{"formula": "Fe₆SiGe₂", "sg": "No. 189", "case": "(10-10) face, 22.3 Å thick film", "xc": "BEEF-vdW", "N(E) within ~0.2 eV of E_F [states/eV per atom]": 0.666, "spin polarization around the Fermi energy [%]": -56.23, "largest local magnetic moment (spin contribution) [μ_B]": 2.515}